With rev-vdW-DF2, we obtain for Al(C2H5)2(hfac) adsorbed on Al/Cu-terminated θ-CuAl2(101) (hfac: hexafluoroacetylacetonate) a ZPE change on adsorption of -0.03 eV, a net Bader charge of the adsorbate of -1.63 e, a work function shift on adsorption at 1 adsorbate per 1.88 nm² of 0.20 eV and a harmonic ν<sub>max</sub> of the adsorbate of 3085 cm⁻¹.
With rev-vdW-DF2, we obtain for SiCl<sub>3</sub>I adspecies on the Si termination of Mo<sub>5</sub>Si<sub>3</sub>(110) a ZPE change on adsorption of 0.01 eV, a net Bader charge of the adsorbate of -0.06 e, a work function shift on adsorption at 1 adsorbate per 1.01 nm² of -0.55 eV and a harmonic ν<sub>max</sub> of the adsorbate of 573 cm⁻¹.